First-principles data

We ran rigid-ion Morse (force field) on Sc2MgO4 (R3m) and found that its Hill-averaged shear modulus GH is 52.11 GPa, its Hill-averaged Young's modulus is 141.2 GPa, its c11 is 264.6 GPa, its c12 is 197.7 GPa, its c13 is 86.14 GPa and its c33 is 226.1 GPa.

When ZrSn3Se8 (P2/m) is calculated with r2SCAN+rVV10, the Hill-averaged shear modulus GH is 17.83 GPa, the Hill-averaged Young's modulus is 44.99 GPa and the Poisson's ratio (Voigt–Reuss–Hill average) is 0.262.

When ordered TiTa0.5Nb0.5Ge2As2 (I4mm) is calculated with PET-MAD-S 1.6 (machine-learned potential), the Hill-averaged shear modulus GH is 77.46 GPa, the Hill-averaged Young's modulus is 189.6 GPa, the frequency of the highest optical mode at Γ in the computed cell is 286.1 cm-1, the mixing energy relative to TiNbGe2As2 and TiTaGe2As2 in the P4mm structure is 0.047 meV/atom, the Poisson's ratio (Voigt–Reuss–Hill average) is 0.224 and the longitudinal sound velocity vl (polycrystalline) is 5.256 km/s.

When ZrNi2Ag3 (P6/mmm) is calculated with PET-OMat-S (machine-learned potential), the Hill-averaged shear modulus GH is 43.73 GPa, the Hill-averaged Young's modulus is 117.0 GPa, the c11 is 183.0 GPa, the c12 is 107.9 GPa, the c13 is 78.75 GPa and the c33 is 189.5 GPa.

When Sr3BeN2O (P4/mmm) is calculated with MACE-MPA-0 (machine-learned potential), the Hill-averaged shear modulus GH is 38.88 GPa, the Hill-averaged Young's modulus is 99.95 GPa, the c11 is 146.8 GPa, the c12 is 40.82 GPa, the c13 is 43.64 GPa and the c33 is 148.6 GPa.

We ran DFT (r2SCAN) on Ca2Co2AgAuGe4 (C222) (remark: not the ground state; doubtful) and found that its Hill-averaged shear modulus GH is 44.01 GPa, its Hill-averaged Young's modulus is 111.7 GPa, its frequency of the highest optical mode at Γ in the computed cell is 238.3 cm-1, its mixing energy relative to CaCoAuGe2 and CaCoAgGe2 in the I-4m2 structure is -0.420 meV/atom, its Poisson's ratio (Voigt–Reuss–Hill average) is 0.269 and its longitudinal sound velocity vl (polycrystalline) is 4.421 km/s.

We ran PET-OMAD-S (machine-learned potential) on PdCo3Si4 (R3) and found that its Hill-averaged shear modulus GH is 90.02 GPa, its Hill-averaged Young's modulus is 236.9 GPa, its c11 is 335.7 GPa, its c12 is 150.1 GPa, its c13 is 151.4 GPa and its c33 is 352.2 GPa.

We ran PET-OMat-S (machine-learned potential) on ordered Al0.5InGa0.5SSe2 (P1) and found that its Hill-averaged shear modulus GH is 14.41 GPa, its Hill-averaged Young's modulus is 35.26 GPa, its frequency of the highest optical mode at Γ in the computed cell is 463.1 cm-1, its mixing energy relative to InGaSSe2 and AlInSSe2 in the Cc structure is 0.305 meV/atom, its Poisson's ratio (Voigt–Reuss–Hill average) is 0.224 and its longitudinal sound velocity vl (polycrystalline) is 3.086 km/s.

We ran PET-OMat-S (machine-learned potential) on SrEuCu2As2 (P-3m1) and found that its Hill-averaged shear modulus GH is 42.22 GPa, its Hill-averaged Young's modulus is 102.2 GPa, its c11 is 140.2 GPa, its c12 is 36.20 GPa, its c13 is 28.53 GPa and its c33 is 81.95 GPa.

We ran PET-OMAD-S (machine-learned potential) on Sc3GaSe4Te2 (C2) and found that its Hill-averaged shear modulus GH is 21.06 GPa, its Hill-averaged Young's modulus is 53.59 GPa, its frequency of the highest optical mode at Γ in the computed cell is 265.2 cm-1, its Poisson's ratio (Voigt–Reuss–Hill average) is 0.273, its longitudinal sound velocity vl (polycrystalline) is 3.668 km/s and its aggregate shear-wave velocity VS is 2.051 km/s.

We ran PET-OMat-S (machine-learned potential) on ordered In0.75Al0.25Sb0.25As0.75 (Amm2) and found that its Hill-averaged shear modulus GH is 25.80 GPa, its Hill-averaged Young's modulus is 65.75 GPa, its Poisson's ratio (Voigt–Reuss–Hill average) is 0.274, its Vickers hardness (empirical model) is 3.895 GPa, its longitudinal sound velocity vl (polycrystalline) is 4.065 km/s and its aggregate shear-wave velocity VS is 2.267 km/s.

We ran PET-OMat-S (machine-learned potential) on RuCo2NiSi8 (P4/mmm) and found that its Hill-averaged shear modulus GH is 55.58 GPa, its Hill-averaged Young's modulus is 149.6 GPa, its c11 is 214.3 GPa, its c12 is 133.5 GPa, its c13 is 137.8 GPa and its c33 is 211.4 GPa.

We ran PET-OMat-S (machine-learned potential) on KCd2GaSe4 (I-4) and found that its Hill-averaged shear modulus GH is 7.61 GPa, its Hill-averaged Young's modulus is 21.31 GPa, its c11 is 42.81 GPa, its c12 is 30.81 GPa, its c13 is 31.16 GPa and its c33 is 49.88 GPa.

We ran PET-OMat-S (machine-learned potential) on TiCo3Al2 (P4/mmm) and found that its Hill-averaged shear modulus GH is 74.24 GPa, its Hill-averaged Young's modulus is 194.3 GPa, its c11 is 218.1 GPa, its c12 is 148.8 GPa, its c13 is 136.5 GPa and its c33 is 241.7 GPa.

We ran SevenNet-l3i5 (machine-learned potential) on ZnSnCl6 (R-3) and found that its Hill-averaged shear modulus GH is 13.08 GPa, its Hill-averaged Young's modulus is 34.12 GPa, its c11 is 43.19 GPa, its c12 is 16.34 GPa, its c13 is 21.63 GPa and its c33 is 62.35 GPa.

When WSn3S5Se3 (Pm) is calculated with r2SCAN+rVV10, the Hill-averaged shear modulus GH is 21.37 GPa, the Hill-averaged Young's modulus is 53.01 GPa and the Poisson's ratio (Voigt–Reuss–Hill average) is 0.240.

When Rh3P3I5F (P31m) is calculated with PET-MAD-S 1.6+D3(BJ) (machine-learned potential), the Hill-averaged shear modulus GH is 15.69 GPa, the Hill-averaged Young's modulus is 41.39 GPa, the c11 is 97.57 GPa, the c12 is 43.81 GPa, the c13 is 12.33 GPa and the c33 is 47.21 GPa.

We ran DFT-PBEsol on In2Ga5As7 (R3m) and found that its Hill-averaged shear modulus GH is 35.64 GPa, its Hill-averaged Young's modulus is 90.09 GPa, its c11 is 115.7 GPa, its c12 is 39.23 GPa, its c13 is 33.27 GPa and its c33 is 129.8 GPa.

We ran PET-OMat-S (machine-learned potential) on HfNi6Ga (P4/mmm) and found that its Hill-averaged shear modulus GH is 85.17 GPa, its Hill-averaged Young's modulus is 221.1 GPa, its c11 is 260.9 GPa, its c12 is 134.8 GPa, its c13 is 150.5 GPa and its c33 is 247.2 GPa.

We ran PET-OMAD-S (machine-learned potential) on ordered Cd0.5Hg0.25Zn0.25Te (Pmm2) and found that its Hill-averaged shear modulus GH is 14.80 GPa, its Hill-averaged Young's modulus is 39.75 GPa, its Poisson's ratio (Voigt–Reuss–Hill average) is 0.343, its longitudinal sound velocity vl (polycrystalline) is 3.118 km/s, its aggregate shear-wave velocity VS is 1.525 km/s and its elastic Debye temperature θD is 159.6 K.

When Ca2CuZn3 (R-3m) is calculated with PET-MAD-S 1.6 (machine-learned potential), the Hill-averaged shear modulus GH is 26.02 GPa, the Hill-averaged Young's modulus is 67.45 GPa, the c11 is 89.78 GPa, the c12 is 40.09 GPa, the c13 is 34.70 GPa and the c33 is 97.17 GPa.

When Rb3VO4 (P-43m) is calculated with PET-OMat-S (machine-learned potential), the Hill-averaged shear modulus GH is 8.52 GPa, the Hill-averaged Young's modulus is 23.36 GPa, the c11 is 49.20 GPa, the c12 is 20.76 GPa, the c44 is 5.97 GPa and the Poisson's ratio (Voigt–Reuss–Hill average) is 0.371.

We ran MACE-MPA-0 (machine-learned potential) on Zr2NbVN4 (P3m1) and found that its Hill-averaged shear modulus GH is 139.7 GPa, its Hill-averaged Young's modulus is 353.8 GPa, its c11 is 450.1 GPa, its c12 is 134.1 GPa, its c13 is 156.3 GPa and its c33 is 484.0 GPa.

We ran PET-OMat-S (machine-learned potential) on InAl2GaP2Bi2 (Amm2) and found that its Hill-averaged shear modulus GH is 24.17 GPa, its Hill-averaged Young's modulus is 62.16 GPa, its frequency of the highest optical mode at Γ in the computed cell is 360.8 cm-1, its mixing energy relative to InGa3P2Bi2 and InAl3P2Bi2 in the Amm2 structure is 0.523 meV/atom, its Poisson's ratio (Voigt–Reuss–Hill average) is 0.286 and its longitudinal sound velocity vl (polycrystalline) is 3.893 km/s.